DFT results

Formula; System; Method; Remark; Si-29 contact hyperfine constant [MHz]; Axial spin-dipolar term b of the ²⁹Si A-tensor (A∥ = a_iso + 2b) [MHz]
Si; (B_Si + Cr_i) complex, charge 0, spin 5/2, about C3v symmetry, nucleus: Si with 4 Si at 2.34 to 2.46 Å and 1 Cr at 2.48 Å, 2.48 Å from the atom with the most spin, mean of 3 alike; r2SCAN on HSE06 geometries; the isotropic part lacks core polarization; 5.79; -1.05